Calculated properties

According to r2SCAN with HSE06 band edges, interstitial Pt in ZrO2 (space group P42/nmc) (remark: a lower state may be missing; spin-orbit coupling matters here, and is left out; less sure for a partly filled d or f shell; an unsure finite-size correction; the host's gap may be too narrow) has a trap level Et − Ev (+5/+4) of 1.25 eV, a trap depth Ec − Et (+5/+4) of 4.46 eV, a trap level Et − Ev (+4/+2) of 2.53 eV and a trap depth Ec − Et (+4/+2) of 3.18 eV.

At the r2SCAN meta-GGA level, the (C_N + Va_N) complex in AlN (charge 0, atom: Al with 1 C at 1.86 Å and 2 N at 1.87 Å, 1.9 Å from the defect) shows a net Bader charge on Al in the ground state of 2.17 e and a Bader charge difference Δq of Al (defective minus pristine crystal) of -0.23 e.

According to r2SCAN+SOC, famatinite-type AsCu3Se4 (r2SCAN structure) has a vF (Fermi-surface average) of 3.51 ×10⁵ m/s.

At the HSE06-D3(BJ)//r2SCAN+rVV10 level, the reaction In(acac)* + F* + Hacac(g) → In(acac)2* + HF(g) at a top In atom (originally bonded to 6 F) on InF3 (01-12) surface (1.17 nm² cell) (remark: not checked against measurements; a state may be metastable; crowded by its periodic images) shows a reaction energy of ligand uptake of 0.06 eV.

At the rev-vdW-DF2//r2SCAN+rVV10 level, the reaction Ru(dmbd)(CO)3 → Ru(CO)3* + dmbd* (Ru(dmbd)(CO)3 = tricarbonyl(2,3-dimethylbutadiene)ruthenium) at a full inhibitor layer of pyridine (bound by pyridine → C5H4N* + ½ H2; 4.7 per nm²) on bare Cu(111) (1.48 nm² cell) (remark: not checked against measurements; a surface atom is drawn up, over an unknown barrier; from a constrained structure, not a true saddle) shows a TS energy relative to separated reactants of 3.06 eV and an activation barrier relative to the adsorbed state of 3.51 eV.

According to r2SCAN+rVV10//rev-vdW-DF2, the dissociation of adsorbed NH3 into adsorbed NH2 and H on C6H6-precovered Mo(110) (1.1 C6H6 per nm²) (1.75 nm² cell) (remark: the same calculation in rev-vdW-DF2 missed its lab check on clean surfaces' barriers; the clean surface's cell may differ in width) has a ΔETS relative to the clean surface (gas-phase reference for both) of 0.12 eV.

According to r2SCAN meta-GGA, Co solute at the Σ5(310)[001] STGB in bcc Nb (one solute atom per 0.86 nm²) (remark: not checked against measurements; the two sides sheared, so it depends on the coverage) has a surface binding energy of the solute relative to a substitutional site in bulk Nb, negative for binding, at the most stable site on either fracture surface of -0.14 eV.

At the DD-PBE0 on HSE06 geometries level, Zn on Si's site next to Zn on Si's site in diamond cubic Si (space group Fd-3m) (charge -1, spin 1/2, about C2h symmetry, nucleus: Zn with 3 Si at 2.33 to 2.38 Å and 1 Zn at 2.87 Å, part of the defect, 2.38 Å from the atom with the most spin, mean of 2 alike) (remark: probably depends on the cell's size) shows a zinc-67 nuclear quadrupole coupling constant (NQCC) of 58.4 MHz and a net spin within the atom's Voronoi cell of 0.055 electrons.

At the r2SCAN+rVV10 level, octafluorocyclobutane adsorbed on bare α-quartz SiO2(0001), closed by siloxane bridges (coverage 0.70 per nm², intact) (remark: not checked against measurements) shows an adsorption energy (negative if bound) of -0.34 eV.

According to a collision-limit estimate on CCSD(T)//PBE0-D3(BJ), the gas-phase reaction Ba(OiPr)2 → Ba(OiPr) + OiPr (remark: not checked against measurements) has an upper limit of log10 k∞ (k∞ in s⁻¹) at 200 °C of -25.0, an upper limit of log10 k∞ (k∞ in s⁻¹) at 300 °C of -17.4 and an upper limit of log10 k∞ (k∞ in s⁻¹) at 400 °C of -12.0.

At the transition-state theory on optB88-vdW//r2SCAN+rVV10 level, the reaction N-H* + MoO2Cl2 → N-MoO2Cl* + HCl at a full inhibitor layer of dichlorodimethylsilane (bound by SiMe2Cl2 + H* → SiC2H6Cl* + HCl; 2.6 per nm²) on amorphous Si3N4 with 4.3 NH2 and 4.3 NH per nm² (1.16 nm² cell, gas at 10 Pa) (remark: not checked against measurements; its edge-sharing tetrahedra may be unusually reactive; one patch of a glass that a learned potential made; the slab has a lower form; with estimated vibrations) shows an Ea(from adsorbed state, 400 °C) in the Arrhenius rate law of 1.26 eV, a log10 of the first-order rate constant for reaction of the adsorbed species, in s⁻¹, at 400 °C of 3.8, a log10(k_rev/s⁻¹) at 400 °C of 9.6 and a log10 of the reaction probability at 400 °C of -9.4.

At the HISS + transition-state theory with r2SCAN prefactors level, interstitial H in amorphous In-Ga-Zn oxide (In:Ga:Zn = 5:1:6) (162-atom sample no. 6) (remark: a learned potential made the glass; the activation energy is too high, to judge by measurements) shows a common logarithm of the defect's diffusion coefficient in cm² s⁻¹, charge state +1, 100 °C of -16.8, a common logarithm of the defect's diffusion coefficient in cm² s⁻¹, charge state +1, 200 °C of -13.4, a common logarithm of the defect's diffusion coefficient in cm² s⁻¹, charge state +1, 300 °C of -11.2 and a common logarithm of the defect's diffusion coefficient in cm² s⁻¹, charge state +1, 400 °C of -9.7.

At the r2SCAN+rVV10 level, the reaction H2(g) + Cl* → H* + HCl(g) (exchange with a surface group; the two bonds swap partners) at a surface C atom at a step's edge on otherwise H-covered 4H-SiC(0001) with bilayer steps (a neighbouring C bears H, 2.62 nm² cell) (remark: not checked against measurements; other bonds change too) shows an Ea from the adsorbed state of 2.53 eV, a transition state energy with respect to the isolated reactants of 2.48 eV and a reverse barrier from the adsorbed products of 3.88 eV.

According to HSE06 hybrid DFT, N on O's site in amorphous In-Ga-Zn oxide (In:Ga:Zn = 1:1:2) (at an O site originally bonded to Zn at 1.94 Å, Zn at 2.00 Å, In at 2.12 Å, Ga at 2.14 Å) (remark: a learned potential made the glass; not checked against measurements, and a related check on crystals missed; one site in one model) has an O-vacancy filling reaction energy vs. ½N2 (q_empty = 0, q_filled = -1, EF at CBM, favorable below zero) of 0.00 eV and an O-vacancy filling reaction energy vs. ½N2 (q_empty = +2, q_filled = -1, EF at CBM, favorable below zero) of -1.17 eV.

According to PBE0-D3(BJ)//ωB97X-D3(BJ), the gas-phase ion-pair formation e⁻ + TaCl5(NHMe2) → TaCl5⁻ + HNMe2⁺ + e⁻ (remark: not checked against measurements) has a 0 K thermochemical limit for the reaction of 6.84 eV.

At the HSE06 hybrid DFT level, wurtzite-type ZnO with beryllium substituted on 41.7% of the cation sites (stress-free, one quasi-random Zn28Be20O48 cell) (remark: not checked against measurements) shows an open-circuit LA velocity along c, vL^D of 7.23 km/s.

At the r2SCAN+rVV10 level, one Mo atom on free-standing monolayer 1H-MoS2 with O in place of both S atoms of one column (at the transition state for passing through) shows a nearest-neighbour Mo–S distance of 2.57 Å and a structural deformation energy of the sheet of 7.58 eV.

According to rev-vdW-DF2, an ordered monolayer of the phosphonic acid C8H19O3P (R-PO(OH)2 → RPO3* + H2, R = octyl) on unfunctionalized TiN(100) (3.74 molecules per nm², 1 per cell) (remark: this kind of calculation missed its lab check; such tilts were far too large) has a chain tilt angle from the surface normal of 48 degrees.

According to RPBE-D3//r2SCAN+rVV10, HNMe2 adsorbed on bare α-MoO3(010) (coverage 0.77 per nm², intact) (remark: the gap nearly closes, so it's sensitive to the cell and method) has an adsorption energy (negative if bound) of -0.41 eV.

According to PBE0-D3(BJ), the gas-phase reaction ReCl(CO)5 → Re(CO)5 + Cl has a bond dissociation energy at 298 K (as an enthalpy) of 342.5 kJ mol⁻¹ and an entropy change of the reaction at 298 K and 1 bar of 135 J/(mol K).

At the HSE06 hybrid DFT level, a Si dangling bond (backed by three Si, a centre of the Pb family) near the interface of SiO2/Si(001) interface (model 4) (1.3 Å into the Si from interface 1) (remark: one site in one model) shows a total spin magnetization in charge state -1 of 0.00 μB, a Si–Si bond length, the shortest bond of the Si atom, in charge state -1 of 2.335 Å and a net atomic charge on the Si atom from IAO population analysis, charge state -1 of -0.40 e.

At the LAK ΔSCF on r2SCAN geometries level, an In atom (neighbours O at 2.13, 2.13, 2.22 and 2.28 Å; H at 1.77 Å; nearest metal Zn at 3.19 Å; 1.77 Å from the defect) at an O vacancy holding one H (charge -1; as H on metal; the missing O was bonded to 1 In, 1 Ga and 2 Zn; nearest metals Ga at 1.7 Å, Zn at 1.9 Å, In at 2.4 Å, Zn at 2.5 Å and Ga at 3.5 Å) in amorphous InGaZnO4 (cooled at 3 K/ps) (remark: not checked against measurements; a learned potential made the glass; it may ionize in a larger cell; metals trap two of the electrons, and in HSE06 such forms are almost never as stable as charge +1; without the cell's charged background, about 0.2 eV higher per unit of positive charge) shows an In 3d BE shift vs. mean In BE of the defect-free film of -0.22 eV.

At the DD-r2SCAN level, the point defect Fe_Al in sapphire (Al2O3) (net spin 3 μB at charge +2 and 2 μB at charge +1) (remark: such values missed their lab check) shows an Eem^vert (e⁻ capture, initial q = +2) of 7.95 eV, a vertical photoionisation energy for electron release from charge state +1 of 9.67 eV, a vertical PL energy, valence band hole captured by the defect at q = +1 of 0.48 eV and a vertical photoionisation energy for hole release from charge state +2 of 2.20 eV.

According to HSE06 ΔSCF, an Al atom (bonded to 2 O at 1.76 to 1.86 Å and 2 As at 2.41 to 2.47 Å; 0.3 Å into the amorphous Al2O3 from the interface) in a stack of Al2O3-covered, arsenic-terminated GaAs(001) (remark: atoms' shifts narrowly missed their lab check; one small model of the interface; the frozen core made Al's shifts 12% off in test molecules) has an Al 2p binding energy shift relative to the average inside the amorphous Al2O3 of -2.01 eV.

According to r2SCAN+rVV10, a shorted capacitor of wurtzite AlN (0001) between Al(110) electrodes (8 cation planes thick, fcc Al strained to fit the film, abrupt single-domain model) (remark: the same calculation in HSE06 missed its lab check) has an electron injection barrier at the electrode from which the polarization points away of 2.43 eV, an n-type Schottky barrier with polarisation pointing towards the interface of 2.47 eV, a Schottky barrier for holes ΦBp (P away from the contact) of 2.49 eV and a Schottky barrier for holes ΦBp (P toward the contact) of 2.45 eV.

According to ωB97M-V//ωB97X-D3(BJ), the MoOF4···HOSiH2OSiH2OH reactant complex on the gas-phase pathway to MoO(OSiH2OSiH2OH)F3 + HF (singlet; path: proton relay through the neighboring OH; second reactant: a molecular model of a pair of neighbouring silanols; surface modeled: silica) (remark: not checked against measurements) has a H − H(separated reactants) at 298 K of -78.9 kJ mol⁻¹.

According to HSE06 hybrid DFT, the (H_i + N_i) complex in monoclinic HfO2 (space group P21/c) (charge -1, spin 1/2, about C1 symmetry, nucleus: O with 4 Hf at 2.10 to 2.28 Å and 1 H at 2.20 Å, 2.58 Å from the atom with the most spin) (remark: this charge is never the stable one) has a local p-channel spin population (PAW-sphere projection) of 0.012 electrons.

According to ωB97M-V/SMD//B3LYP-D4, the reaction in which aqueous F⁻ cleaves the Si-H bond of Si(OH)3-H (3 further explicit waters, etchant at 1 mol/L, associative path) (remark: this method missed its lab check) has an electronic energy of the reactant complex relative to the isolated reactants of -62.5 kJ mol⁻¹, an Eel(TS1, Si-F formation) − Eel(separated reactants) of -38.0 kJ mol⁻¹, an Eel(INT1, adduct) − Eel(separated reactants) of -50.9 kJ mol⁻¹, a ΔE_elec of the Si–H bond-breaking transition state TS2 vs. separated reactants of 9.2 kJ mol⁻¹, an electronic energy ΔE of intermediate 2 (after bond scission, with a new group bound to the centre) referenced to the free reactants of -11.9 kJ mol⁻¹ and an electronic energy ΔE of the third TS (transfer of H) measured from the isolated reactants of -7.9 kJ mol⁻¹.

According to RPBE on r2SCAN+rVV10 geometries, Rh single atom on defective free-standing 1H-MoTe2 monolayer with one missing Mo atom (remark: not checked against measurements; a trap on the path costs more to leave; leaving the opening costs more) has a through-plane migration barrier across the sheet from the landing site of 0.58 eV.

According to harmonic transition-state theory on RPBE//rev-vdW-DF2, the reaction CH3C* → CH3* + C* on Al/Rh-terminated RhAl(110) has a log₁₀ of the forward rate constant kf (s⁻¹) at 200 °C of -11.2, a log₁₀ of the forward rate constant kf (s⁻¹) at 300 °C of -7.1, a log₁₀ of the forward rate constant kf (s⁻¹) at 400 °C of -4.2 and a log10 of the backward rate constant in site⁻¹ s⁻¹ at 300 °C and unit coverages of 6.6.

According to CCSD(T)//ωB97X-D3(BJ), the gas-phase dissociative ionization e⁻ + iPrCp → C5H4 (SMILES [C]1C=CC=C1) + iPr⁺ + 2 e⁻ (parent molecule: isopropylcyclopentadienyl radical) (remark: not checked against measurements) has a 0 K thermochemical limit for the reaction of 11.79 eV.

According to r2SCAN meta-GGA, a Zn atom (bonded to 4 O; 2.92 Å from the defect) at interstitial H (charge +1; as a hydroxyl; nearest metals Zn at 2.5 Å, Zn at 2.7 Å, In at 2.7 Å, Zn at 2.7 Å and Ga at 2.8 Å) in amorphous In-Ga-Zn oxide (In:Ga:Zn = 1:3:6) (remark: not checked against measurements; a learned potential made the glass; includes a lasting rearrangement of the glass; without the cell's charged background, about 0.2 eV higher per unit of positive charge; with the core hole its sign may differ) has an initial-state zinc 1s core-electron binding energy minus its mean value in the film without defects of -0.01 eV and a change in the atom's initial-state Zn 1s binding energy on introducing the defect of 0.18 eV.